First-principles data

Task: estimate the optB88-vdW//r2SCAN+rVV10 result for a full inhibitor layer of pinacolborane (bound by HBpin → HBpin*) on pristine (100) surface of TiN (inhibitor coverage 2.2 nm⁻² (molecules), 1.78 nm² cell) (remark: r2SCAN+rVV10 missed its lab check on layers' densities and losses; its electronic state is in doubt).
Answer: average ΔE of reaction per molecule -1.73 eV

Task: estimate the transition-state theory on r2SCAN+rVV10 result for the reaction Hf(NMe2)4 → HfC8H24N4(H)* (in which the surface's O-H bond parts, with what it took from the surface in brackets; Hf(NMe2)4 = tetrakis(dimethylamido)hafnium) at a full inhibitor layer of (dimethylamino)dimethyl(3,3,3-trifluoropropyl)silane (bound by SiMe2(C2H4CF3)(NMe2) + H* → SiC5H10F3* + C2H7N; 1.7 per nm²), less one molecule per cell, on non-crystalline HfO2 with 6.7 surface OH groups per square nanometer (1.19 nm² surface unit cell, gas-phase pressure of 10 Pa) (remark: not checked against measurements; one patch of a glass that a learned potential made; with estimated vibrations).
Answer: log10 of the frequency factor for reaction of the adsorbed molecule in s⁻¹ at 250 °C 9.9 and log10 of the rate constant from the adsorbed state in s⁻¹ at 250 °C 8.3

Task: estimate the rev-vdW-DF2//r2SCAN+rVV10 result for methoxo(methyl)bis(methylcyclopentadienyl)hafnium adsorbed on α-cristobalite SiO2(101) slab with 4.9 Si-H terminations per nm² of surface (1.63 nm² of surface per supercell) (remark: not checked against measurements).
Answer: adsorption energy for molecular (undissociated) adsorption, negative if favourable -0.56 eV

Task: estimate the transition-state theory on r2SCAN+rVV10 result for the reaction AlCl3 → AlCl2* + Cl* at a full inhibitor layer of aniline (bound by aniline → C6H6N* + ½ H2; 2.7 per nm²), less one molecule per cell, on clean W(110) (1.48 nm² surface unit cell, gas-phase pressure of 10 Pa) (remark: not checked against measurements; with estimated vibrations).
Answer: Ea(from adsorbed state, 250 °C) in the Arrhenius rate law 0.16 eV, log10 of the frequency factor for reaction of the adsorbed molecule in s⁻¹ at 250 °C 13.1, log10 of the rate constant from the adsorbed state in s⁻¹ at 250 °C 11.6, log10(k_−1/s⁻¹) for the reverse step at 250 °C 11.2 and log10 of the forward turnover frequency in s⁻¹ at 250 °C, neglecting the reverse reaction 4.3